1. amorphous HfO2 film surface with an areal OH density of 6.7/nm², reaction O-[C4H12NSi]* + HfCp2Me2 → O-Hf(C5H5)2Me* + [C4H12NSi]Me (HfCp2Me2 = bis(cyclopentadienyl)dimethylhafnium) at a full inhibitor layer of bis(dimethylamino)dimethylsilane (bound by SiMe2(NMe2)2 + H* → SiC4H12N* + C2H7N; 1.7 per nm²), 1.19 nm² cell, gas at 10 Pa: transition-state theory on optB88-vdW//r2SCAN+rVV10 (remark: not checked against measurements; a higher saddle may lie on the way; from a constrained structure, not a true saddle; one patch of a glass that a learned potential made; with estimated vibrations) log10 of the site-normalized net reaction rate in s⁻¹ at 150 °C, with competing channels neglected -34.0, log10 of the site-normalized net reaction rate in s⁻¹ at 250 °C, with competing channels neglected -28.0, log10 of the site-normalized net reaction rate in s⁻¹ at 350 °C, with competing channels neglected -23.9
2. AlIr (space group Pm-3m), freestanding nanowire (growth direction [100], diameter 1.85 nm), 60 atoms per repeat, as Al30Ir30: PBEsol + non-self-consistent spin-orbit coupling on rescaled r2SCAN geometries N(EF) 0.329 states/(eV atom)
3. ZnO(0001) (wurtzite, hydroxylated, 5.6 bridging OH/nm²), surface Zn atom (bonded to 3 O, and to C of the adsorbate; 1.1 Å below the adsorbate-free surface's top heavy atom) beside reacted GaMe3 (split into C2H6Ga (on O) and CH3 (on Zn)), coverage 0.92 per nm²: r2SCAN ΔSCF on r2SCAN+rVV10 geometries (remark: its lab check passed, but had no case like this; the slab has an unscreened polarization field; the slab's own field lowers the top's lines by roughly 0.2 eV against the substrate's; other products may be lower) binding energy offset of the zinc 2p3/2 photoemission peak from the substrate's own peak -0.29 eV, Zn 2p3/2 core-level shift excluding final-state screening, relative to the same line of the substrate -0.07 eV
4. H3PO4-induced Si–O bond breaking in SiF3-OAs(OH)2, a model compound for arsenic-doped oxide (AsSG), in water, 3 further explicit waters, etchant at 1 mol/L, associative path: ωB97M-V/C-PCM//B3LYP-D4 (remark: this method missed its lab check; in ωB97M-V/SMD it lies below a neighboring minimum, so is no barrier from that side; a structure keeps a stray imaginary mode) relative Gibbs energy of the third transition state (hydrogen transfer, 25 °C, separated reactants = 0) 30.3 kJ/mol
5. LiTaO3 (space group R3c), LiNbO3-type structure, in shear on (01-12) along [0-111], other stresses relaxed: r²SCAN bond distance r_Ta–O (bond with the largest elongation, shear strain 17.5%) 2.348 Å, bond distance r_Ta–O (bond with the largest elongation, shear strain 19.2%) 2.456 Å, bond distance r_Ta–O (bond with the largest elongation, shear strain 21%) 2.706 Å
6. F_O defect in amorphous InGaZnO4 with a low mass density of 4.75 g cm⁻³, at an O site originally bonded to Ga at 1.84 Å, Ga at 2.02 Å, In at 2.25 Å, Zn at 2.35 Å: r²SCAN (remark: a learned potential made the glass; not checked against measurements; one site in one model) ΔE_rxn of O vacancy filling (½F2 reference, charge 0 → +1, EF = EC, negative when favored) -4.99 eV
7. gas-phase dissociation ZrCp(NMe2)3 → Zr(NMe2)3 + Cp: B2GP-PLYP-D3(BJ)//ωB97X-D3(BJ) (remark: not checked against measurements) bond dissociation energy at 0 K 4.31 eV
8. missing O atom near the interface of an Al2O3 film on Si(001), 6.7 Å into the amorphous Al2O3 from interface 1, the upper (001) face of Si against Al2O3, at a site bonded to 3 Al: TASK (remark: one site in one model; includes a wider rearrangement of the stack; not converged with the cell's size; a lower structure may be missing; the same calculation in HSE06 missed its lab check) effective Hubbard correlation energy U of the defect at charge +1 0.10 eV
9. amorphous Ta2O5 film surface with an areal OH density of 4.7/nm², reaction Ru(dmbd)(CO)3 → Ru(dmbd)(CO)2* + CO (Ru(dmbd)(CO)3 = tricarbonyl(2,3-dimethylbutadiene)ruthenium), 1.27 nm² cell: ωB97M-V//r2SCAN+rVV10 (remark: r2SCAN+rVV10 missed its lab check on barriers; one patch of a glass that a learned potential made; other bonds change too; the slab has a lower form) barrier height measured from the adsorbed state 1.66 eV, saddle-point energy relative to the isolated reactants 0.47 eV
10. amorphous In-Zn oxide (In:Zn = 1:2), H atom (neighbours Zn at 1.64 Å (which has 3 O), In at 2.10 Å (4 O); nearest O at 2.50 and 2.54 Å) with the most spin in its sphere at an O vacancy holding two H (charge +1; as two H on metals; the missing O was bonded to 1 In and 3 Zn; nearest metals Zn at 1.7 Å, In at 1.9 Å, Zn at 2.2 Å, Zn at 2.7 Å and In at 3.2 Å): r²SCAN (remark: a learned potential made the glass; this form is never the stable one in HSE06) Fermi contact term of the ¹H hyperfine interaction 514 MHz, principal hyperfine parameter Aii of ¹H (smallest in magnitude) 513 MHz, intermediate-magnitude principal value of the ¹H hyperfine tensor 514 MHz, ¹H HFCC (largest-magnitude principal component) 514 MHz
11. amorphous Al2O3 film surface with an areal OH density of 7.2/nm², reaction O-H* + GaMe3 → O-GaMe2* + CH4 (GaMe3 = trimethylgallium), 1.11 nm² cell, gas at 10 Pa: transition-state theory on optB88-vdW//r2SCAN+rVV10 (remark: r2SCAN+rVV10 missed its lab check on sticking probabilities; includes a surface proton's move; one patch of a glass that a learned potential made; the slab has a lower form) Arrhenius activation energy of the reaction from the adsorbed state at 250 °C 0.28 eV, log10 of the forward rate constant from the adsorbed state (s⁻¹) at 250 °C 10.3
12. zinc-blende boron phosphide (space group F-43m), Ti interstitial: r²SCAN net atomic charge of Ti from Bader analysis, defect charge state +2 1.29 e, net atomic charge of Ti from Bader analysis, defect charge state -1 1.05 e
13. gaseous Ir(CO)(CNMe), name: carbonyl(methyl isocyanide)iridium: ωB97M-V without VV10//ωB97X-D3(BJ) dipole moment 6.72 D
14. polar orthorhombic (Pca21) HfO2 with In on 3.12% of the cation sites and Ta on 3.12% of the cation sites, stress-free, one quasi-random Hf30InTaO64 cell, uniform polarization reversal with the polar and spacer layers swapping roles: r²SCAN (remark: not checked against measurements) switching barrier Eb 55.0 meV per formula unit, energy difference between the reversed and initial states at fixed dopant positions -0.2 meV per formula unit, Ps = ΔP/2 along the c axis 51.8 μC/cm²
15. aqueous conversion of [Cu(C2H8N2)(H2O)3]²⁺ (square pyramidal, doublet, ligand bound by 2 amine N) to [Cu(C2H8N2)(H2O)2]²⁺ (square planar, doublet, ligand bound by 2 amine N), balanced by liquid water; ligand, in any protonation state: ethylenediamine: ωB97M-V/SMD//B3LYP-D4 with no outer waters (remark: not checked against measurements) ΔG°(25 °C) 14.1 kJ/mol
16. gaseous ScH3⁺, doublet, rearranged, cation of: scandium trihydride: ωB97X-D3(BJ) zero point energy (ZPE) 0.483 eV
17. silicon carbide (SiC) (space group P63mc), 4H polytype, in compression along [0001], other stresses relaxed: r²SCAN [2-1-10] lateral strain at a longitudinal compressive strain of 12% 1.7 %, [2-1-10] lateral strain at a longitudinal compressive strain of 14% 2.2 %, [2-1-10] lateral strain at a longitudinal compressive strain of 16% 2.7 %, [2-1-10] lateral strain at a longitudinal compressive strain of 18% 3.4 %, [2-1-10] lateral strain at a longitudinal compressive strain of 20% 4.2 %, [2-1-10] lateral strain at a longitudinal compressive strain of 21% 4.6 %
18. non-crystalline In-Zn oxide of metal composition In:Zn = 1:5, Zn atom (bonded to 4 O; to 5 O without the defect; 2.06 Å from the defect) at an O vacancy (charge 0; the missing O was bonded to 4 Zn; nearest metals Zn at 1.7 Å, Zn at 1.9 Å, Zn at 2.1 Å, Zn at 2.8 Å and Zn at 2.9 Å): r²SCAN (remark: not checked against measurements; a learned potential made the glass; it may ionize in a larger cell; with the core hole its sign may differ) initial-state ΔBE(Zn 1s) vs. the Zn mean in the defect-free film 0.44 eV, initial-state Zn 1s core-level binding energy shift relative to the same atom in the defect-free structure 0.64 eV
19. hydrogenated amorphous silicon nitride (SiN:H) with 20% H (modelled as Si44N62H26), reaction Si-N + CH3OH → Si-OCH3 + H-N of one molecule with one Si-N bond, at one 1.79 Å bond picked for a low transition state, with the attacked Si bonded to 1 H and 3 N, and the leaving N to 1 H and 2 Si at angles of 119° and 126° to the bond: r2SCAN on r2SCAN+rVV10 geometries (remark: barely checked against measurements; the glass is a bond-switching model; probably about 0.2 eV too low, to judge by coupled cluster on molecules) activation energy relative to the molecule's lowest-energy state next to the bond 0.36 eV
20. Sc-doped layered hexagonal ZnO with charge-compensating cation vacancies (Sc on 4.17%, vacancies on 2.08% of cation sites), layers held flat, stress-free, one quasi-random Zn45Sc2O48 cell: DFT-LDA (remark: the same calculation in HSE06 missed its lab check) calculated band gap (counting any defect levels) 1.10 eV
21. magnesia (MgO) (space group Fm-3m), Y incorporated on the Mg sublattice, charge +1, no free-carrier scattering, 1e20 defects/cm³: PBEsol (partly with r2SCAN force constants) + T-matrix and Boltzmann transport (remark: the same calculation in r2SCAN missed its lab check on dopants that give free carriers; the defect's scattering is probably a little low) kL (T = 200 K) 57.3 W/m·K, kL (T = 400 K) 30.5 W/m·K, kL (T = 600 K) 20.4 W/m·K
22. C–O bond cleavage in chemisorbed CO, leaving C and O adatoms on Ni(111): r2SCAN+rVV10//rev-vdW-DF2 (remark: the same calculation in rev-vdW-DF2 missed its lab check) activation energy from the adsorbed reactant 2.79 eV, transition-state energy relative to the gas-phase reactant 0.76 eV
23. Si(111) covered by 1 ML H (one per top Si atom), etch step I(g) → I (on the site's own Ge), with the surface's Ge-I parted (the first reaction of I• near the Ge-Si back bond of (*Si)GeI3), 1.15 nm² cell: transition-state theory on RPBE//r2SCAN+rVV10 (remark: r2SCAN+rVV10 missed its lab check on barriers; a barrierless path may exist; another bond may react more easily; semilocal DFT tends to lower or remove radicals' barriers) log10 of the surface reaction rate constant in s⁻¹ at 25 °C, from the adsorbed state -0.8, log10 of the surface reaction rate constant in s⁻¹ at 250 °C, from the adsorbed state 4.9
24. amorphous In-Ga-Zn oxide (In:Ga:Zn = 10:1:1), O atom (bonded to 4 In; to 3 In without the defect; 3.68 Å from the defect) at interstitial H (charge +1; as a hydroxyl; nearest metals In at 2.7 Å, In at 2.7 Å, In at 2.8 Å, In at 2.8 Å and In at 2.9 Å): LAK on r2SCAN geometries (remark: such values missed their lab check; a learned potential made the glass) ¹⁷O quadrupole coupling C_Q (eQV_zz/h) -1.33 MHz